Calculated properties

- HfKO3(001) in C2/c, film thickness 8.3 Å: rMS-RPBEl (remark: doubtful: it includes the strain energy of another functional's geometry) specific surface energy 0.77 J/m2
- SrCaAu2Ga2 in P-3m1, (11-20) surface, 4.6 Å film: DFT-r2SCAN work function 3.29 eV
- TaMoS3Te in P2/m, W substituting for Mo, 1 in 4: r²SCAN+D3(BJ) substitution energy 0.33 eV
- CuMgCa(110) in P21/c, film thickness 8.3 Å: DFT-HSE06 work function 2.94 eV
- Ir2Mo5Nb in P-4m2, Ti replacing Mo (site 1 of 2), site fraction 1/20: DFT-r2SCAN substitution energy -1.20 eV
- GaSc4N5(010) in Immm, film thickness 6.7 Å: DFT-HSE06 conduction band minimum below the vacuum level 2.62 eV
- PdTiTe4 in P-3m1: rVV10 average DOS within approximately ±0.4 eV of the Fermi level 0.702 states/eV per atom
- CoPdNi2 in R3m, (11-20) surface, 7.7 Å film: WC average DOS within approximately ±0.2 eV of the Fermi level 1.406 states/eV per atom, spin polarization ratio near the Fermi energy -73.62 %, largest atomic spin magnetic moment 1.978 Bohr magnetons